Computed values

r²SCAN+U gives the barium erbium cobalt oxide BaEr2CoO5 [No. 71] a mean Bader basin volume (Ba) of 22.8 Å³, a mean Bader basin volume (Er) of 12.6 Å³, a mean Bader basin volume (Co) of 8.7 Å³ and a mean Bader basin volume (O) of 13.0 Å³.

DFT (r2SCAN) gives the Sr-Tl compound SrTl [No. 221] a permittivity at 633 nm (ε1) of -9.6 and a permittivity at 633 nm (ε2) of 6.0.

DFT (r2SCAN) gives Ni14CuZn [Amm2] a quadrupole coupling size (Zn) of 3.23 MHz and a highest NQR line (Zn) of 0.951 MHz.

hybrid DFT (HSE06) predicts that Sr2Pb2SmCu3O8 [P4/mmm] (remark: 4f moments left out) has a sizes of the largest moments within atomic spheres (Cu) of 0.68 μB.

r²SCAN+U gives the sodium plutonium fluoride NaPu2F7 [No. 166] a calculated least direct gap of 2.13 eV and a calculated band gap with spin-orbit coupling of 1.89 eV.

r²SCAN+rVV10 predicts that KLiPb2Br6 [R3] has an electrons per atom (filled shells, K 3p) of 6.0, a band centre from the valence band top (filled shells, K 3p) of -12.38 eV, an electrons per atom (filled shells, Pb 6s) of 2.0, a band centre from the valence band top (filled shells, Pb 6s) of -6.67 eV, an electrons per atom (filled shells, Pb 6p) of 1.4 and an electrons per atom (filled shells, Br 4p) of 5.5.

r²SCAN+rVV10 shifted to the HSE06 gap predicts that the cesium lithium calcium chloride Cs2LiCaCl5 [No. 36] has a refractive index at 589 nm (along a) of 1.64, a refractive index at 589 nm (along b) of 1.64 and a refractive index at 589 nm (along c) of 1.63.

r²SCAN+U predicts that the calcium vanadium oxide CaV2O4 [No. 160] has a mean Bader basin volume (Ca) of 11.8 Å³, a mean Bader basin volume (V) of 8.8 Å³ and a mean Bader basin volume (O) of 13.8 Å³.